r²SCAN run on hexagonal chromium disilicide in P6₄22, (0001) face, 12.7 Å thin film (remark: doubtful: it includes the strain energy of another functional's geometry) finished: surface energy σ = 2.00 J/m^2
PBE+D3(BJ) run on layered hexagonal aluminium nitride, (101̄0) face, 14.3 Å thin film finished: ionization energy = 4.61 eV [measured: AlN (P63mc): ionisation energy = 9.5 eV (air-exposed epitaxial film, unchanged after sputter and anneal, synchrotron ARUPS)]
GGA-PBEsol run on CaCO in I4mm, (100) surface, 5.4 Å film finished: electronic density of states near the Fermi level (within about 0.2 eV) = 0.678 states/eV per atom
WC run on hexagonal zirconium(III) nitride in P6₃/mmc, (101̄0) face, 11.0 Å thin film (remark: doubtful: it includes the strain energy of another functional's geometry) finished: surface energy σ = 1.75 J/m^2
GGA-PBEsol run on monoclinic ordered Hf₀.₂Zr₀.₄Ti₀.₄N in C2/m finished: electronic density of states near the Fermi level (within about 0.4 eV) = 0.372 states/eV per atom
GGA-PBE run on orthorhombic AuIrNi₂ in Pmmm, (1 1 0) face, 6.5 Å thin film finished: E_vac − EF = 5.20 eV
revPBE run on trigonal CHf₂N₂Zr in P3̄m1, neutral Zr monovacancy (VZr), 24 atoms per supercell, pure elements as reference (remark: doubtful: it includes the strain energy of another functional's geometry) finished: formation energy E_f = 2.75 eV
r²SCAN run on orthorhombic ordered PbZr₀.₅Ti₀.₅O₃ in Amm2 finished: cell volume per atom = 13.7 Å3/atom
GGA-PBE run on rhombohedral ordered Ge₀.₂₅Si₀.₇₅ in R3m finished: calculated minimum direct band gap = 1.150 eV
r²SCAN run on CsRbSnCl6 in F-43m finished: formation energy per atom = -1.78 eV per atom
LDA run on monoclinic C₃Ge₂Si₇ in Cm, neutral Si monovacancy (VSi) (site 7 of 7), supercell of 36 atoms finished: largest atomic spin magnetic moment = 0.001 μ_B
GGA-PBEsol run on hexagonal AuPt in P6̄m2, (112̄0) face, 12.5 Å thin film finished: electronic density of states near the Fermi level (within about 0.2 eV) = 0.612 states/eV per atom